Calculated properties

an adlayer of atomic N on Cu(111), 0.9 nm² cell
functional: r2SCAN+rVV10//rev-vdW-DF2
mean formation energy per adsorbate (1.1 per nm², against N2(g)): 1.10 eV

CH₃C adlayer on the Al-terminated Al₃Ta(110) surface, 1.4 nm² surface supercell
functional: r2SCAN+rVV10//rev-vdW-DF2
remark: not checked against measurements; may be too high, as it was run without spin
mean formation energy per adsorbate (0.7 per nm², against CH4(g) and H2(g)): 2.35 eV
mean formation energy per adsorbate (2.9 per nm², against CH4(g) and H2(g)): 2.34 eV
mean formation energy per adsorbate (4.3 per nm², against CH4(g) and H2(g)): 2.34 eV
mean formation energy per adsorbate (5.7 per nm², against CH4(g) and H2(g)): 2.50 eV

Si-terminated HfSi(210) (unit cell with b < c < a) with an adsorbed layer of CH₃O, 1.07 nm² surface supercell
functional: RPBE//rev-vdW-DF2
remark: not checked against measurements; the surface itself rearranges
mean formation energy per adsorbate (9.4 per nm², against CH4(g), H2O(g) and H2(g)): 1.05 eV

acac adlayer on Al/Co-terminated CoAl(110), 0.91 nm² cell, acac: acetylacetonate
functional: optB88-vdW//rev-vdW-DF2
remark: not checked against measurements; a forced packing, past saturation
mean formation energy per adsorbate (4.4 per nm², against CH4(g), H2O(g) and H2(g)): 4.35 eV

Ru(101̄5) bearing a Cp adlayer, 1.35 nm² surface supercell
functional: rev-vdW-DF2
remark: not checked against measurements; a forced packing, past saturation
mean formation energy per adsorbate (5.2 per nm², against CH4(g) and H2(g)): 5.01 eV

HCOO adlayer on the Rh(211) surface, 1.07 nm² surface supercell
functional: RPBE//rev-vdW-DF2
mean formation energy per adsorbate (0.9 per nm², against H2O(g), CH4(g) and H2(g)): 1.43 eV
mean formation energy per adsorbate (2.8 per nm², against H2O(g), CH4(g) and H2(g)): 1.48 eV
mean formation energy per adsorbate (3.7 per nm², against H2O(g), CH4(g) and H2(g)): 1.65 eV
mean formation energy per adsorbate (4.7 per nm², against H2O(g), CH4(g) and H2(g)): 1.75 eV
mean formation energy per adsorbate (5.6 per nm², against H2O(g), CH4(g) and H2(g)): 1.83 eV
mean formation energy per adsorbate (6.6 per nm², against H2O(g), CH4(g) and H2(g)): 2.14 eV

adlayer of acac on Si-terminated CoSi2(111), 1.12 nm² cell, acac: acetylacetonate
functional: r2SCAN+rVV10//rev-vdW-DF2
remark: not checked against measurements; the surface itself rearranges; the thin slab's top layer has slid
mean formation energy per adsorbate (4.5 per nm², against CH4(g), H2O(g) and H2(g)): 5.25 eV
mean formation energy per adsorbate (5.4 per nm², against CH4(g), H2O(g) and H2(g)): 5.63 eV

an adlayer of Al(CH3) on Al-terminated θ-CuAl2(001), 1.46 nm² cell
functional: RPBE//rev-vdW-DF2
remark: not checked against measurements; at best metastable in rev-vdW-DF2
mean formation energy per adsorbate (10.9 per nm², against Al(s), CH4(g) and H2(g)): 1.14 eV

an adlayer of SiF on Si/Ti-terminated C54-TiSi2(131) (axes a < b < c), 1.11 nm² cell
functional: r2SCAN+rVV10//rev-vdW-DF2
remark: not checked against measurements; at best metastable in rev-vdW-DF2
mean formation energy per adsorbate (0.9 per nm², against HF(g), SiH4(g) and H2(g)): -2.06 eV

an adlayer of SiCl on Si-terminated PtSi(011) (axes b < a < c), 1.58 nm² cell
functional: RPBE//rev-vdW-DF2
remark: not checked against measurements; the surface itself rearranges; at best metastable in rev-vdW-DF2
mean formation energy per adsorbate (10.1 per nm², against SiH4(g), HCl(g) and H2(g)): -0.28 eV

adlayer of Me-amd on Ni/Si-terminated NiSi(010) (axes b < a < c), 1.16 nm² cell, Me-amd: N,N'-dimethylacetamidinate
functional: optB88-vdW//rev-vdW-DF2
remark: not checked against measurements; at best metastable in rev-vdW-DF2; a forced packing, past saturation
mean formation energy per adsorbate (4.3 per nm², against CH4(g), NH3(g) and H2(g)): 3.51 eV

atomic N overlayer on Si-terminated IrSi(011), with axes b < a < c, 1.57 nm² surface supercell
functional: optB88-vdW//rev-vdW-DF2
remark: not checked against measurements; the surface itself rearranges; lies above a mixture of thinner and denser layers in rev-vdW-DF2
mean formation energy per adsorbate (2.5 per nm², against N2(g)): 0.73 eV
mean formation energy per adsorbate (5.1 per nm², against N2(g)): 0.63 eV

OH-covered Mo/N-terminated β-Mo₂N(001) surface, 1.08 nm² surface supercell
functional: r2SCAN+rVV10//rev-vdW-DF2
remark: not checked against measurements
mean formation energy per adsorbate (12.0 per nm², against H2O(g) and H2(g)): -1.13 eV
mean formation energy per adsorbate (13.0 per nm², against H2O(g) and H2(g)): -1.03 eV
mean formation energy per adsorbate (14.8 per nm², against H2O(g) and H2(g)): -0.78 eV
mean formation energy per adsorbate (16.7 per nm², against H2O(g) and H2(g)): -0.56 eV

C(ads) layer on the Mo/Si-terminated (110) facet of tetragonal MoSi₂, 1.25 nm² surface supercell
functional: r2SCAN+rVV10//rev-vdW-DF2
remark: not checked against measurements; the surface itself rearranges; may be far too high, as forms that rebuild the surface were set aside
mean formation energy per adsorbate (8.8 per nm², against CH4(g) and H2(g)): 2.47 eV

adlayer of NiCp on Ni-terminated δ-Ni2Si(100) (axes b < a < c), 1.57 nm² surface supercell
functional: optB88-vdW//rev-vdW-DF2
remark: not checked against measurements
mean formation energy per adsorbate (5.7 per nm², against Ni(s), CH4(g) and H2(g)): 5.77 eV

CH₃O adlayer on the Si-terminated Mo₃Si(110) surface, 1.35 nm² surface supercell
functional: rev-vdW-DF2
remark: not checked against measurements
mean formation energy per adsorbate (0.7 per nm², against CH4(g), H2O(g) and H2(g)): 0.21 eV
mean formation energy per adsorbate (3.0 per nm², against CH4(g), H2O(g) and H2(g)): 0.23 eV
mean formation energy per adsorbate (5.9 per nm², against CH4(g), H2O(g) and H2(g)): 0.22 eV
mean formation energy per adsorbate (7.4 per nm², against CH4(g), H2O(g) and H2(g)): 0.23 eV
mean formation energy per adsorbate (8.9 per nm², against CH4(g), H2O(g) and H2(g)): 0.36 eV
mean formation energy per adsorbate (9.6 per nm², against CH4(g), H2O(g) and H2(g)): 0.47 eV

an adlayer of N(CH3)2 on Al-terminated γ-TiAl(110), 1.37 nm² cell
functional: r2SCAN+rVV10//rev-vdW-DF2
remark: not checked against measurements; the slab's lower magnetic state isn't used
mean formation energy per adsorbate (0.7 per nm², against CH4(g), NH3(g) and H2(g)): 1.16 eV
mean formation energy per adsorbate (1.5 per nm², against CH4(g), NH3(g) and H2(g)): 1.18 eV
mean formation energy per adsorbate (2.2 per nm², against CH4(g), NH3(g) and H2(g)): 1.24 eV
mean formation energy per adsorbate (2.9 per nm², against CH4(g), NH3(g) and H2(g)): 1.27 eV
mean formation energy per adsorbate (3.7 per nm², against CH4(g), NH3(g) and H2(g)): 1.35 eV
mean formation energy per adsorbate (4.4 per nm², against CH4(g), NH3(g) and H2(g)): 1.43 eV

layer of Br adatoms on the (110) surface of Mo, 1.12 nm² surface supercell
functional: RPBE//rev-vdW-DF2
remark: at best metastable in rev-vdW-DF2; a forced packing, past saturation
mean formation energy per adsorbate (12.5 per nm², against Br2(g)): -0.87 eV

CHC-covered N-terminated ε-TaN(101̄1) surface, 1.12 nm² surface supercell
functional: rev-vdW-DF2
remark: not checked against measurements
mean formation energy per adsorbate (7.1 per nm², against CH4(g) and H2(g)): 3.09 eV

layer of B adatoms on the (111) surface of Pt, 1.29 nm² surface supercell
functional: RPBE//rev-vdW-DF2
remark: the surface itself rearranges; lies above a mixture of thinner and denser layers in rev-vdW-DF2
mean formation energy per adsorbate (4.7 per nm², against BH3(g) and H2(g)): -1.50 eV

an adlayer of atomic H on W(110), 1.14 nm² cell
functional: RPBE//rev-vdW-DF2
mean formation energy per adsorbate (0.9 per nm², against H2(g)): -0.63 eV
mean formation energy per adsorbate (2.6 per nm², against H2(g)): -0.65 eV
mean formation energy per adsorbate (5.3 per nm², against H2(g)): -0.64 eV
mean formation energy per adsorbate (7.9 per nm², against H2(g)): -0.62 eV
mean formation energy per adsorbate (10.5 per nm², against H2(g)): -0.62 eV
mean formation energy per adsorbate (14.1 per nm², against H2(g)): -0.59 eV

an adlayer of hfac on Ir(211), 1.82 nm² cell, hfac: hexafluoroacetylacetonate
functional: optB88-vdW//rev-vdW-DF2
remark: not checked against measurements
mean formation energy per adsorbate (0.5 per nm², against H2O(g), CH4(g), HF(g) and H2(g)): 7.41 eV
mean formation energy per adsorbate (1.1 per nm², against H2O(g), CH4(g), HF(g) and H2(g)): 7.35 eV
mean formation energy per adsorbate (1.6 per nm², against H2O(g), CH4(g), HF(g) and H2(g)): 7.46 eV
mean formation energy per adsorbate (2.2 per nm², against H2O(g), CH4(g), HF(g) and H2(g)): 7.61 eV
mean formation energy per adsorbate (2.7 per nm², against H2O(g), CH4(g), HF(g) and H2(g)): 7.92 eV

adlayer of Cp on Al/Sc-terminated Al₃Sc(111), 2.03 nm² surface supercell
functional: optB88-vdW//rev-vdW-DF2
remark: not checked against measurements
mean formation energy per adsorbate (0.5 per nm², against CH4(g) and H2(g)): 4.32 eV
mean formation energy per adsorbate (1.0 per nm², against CH4(g) and H2(g)): 4.35 eV
mean formation energy per adsorbate (1.5 per nm², against CH4(g) and H2(g)): 4.39 eV
mean formation energy per adsorbate (2.0 per nm², against CH4(g) and H2(g)): 4.43 eV
mean formation energy per adsorbate (2.5 per nm², against CH4(g) and H2(g)): 4.49 eV

Si-terminated NiSi₂(111) with an adlayer of Cl atoms, 1.15 nm² surface supercell
functional: rev-vdW-DF2
remark: not checked against measurements; the surface itself rearranges; may be far too high, as forms that rebuild the surface were set aside
mean formation energy per adsorbate (12.2 per nm², against Cl2(g)): -1.48 eV
mean formation energy per adsorbate (13.0 per nm², against Cl2(g)): -1.31 eV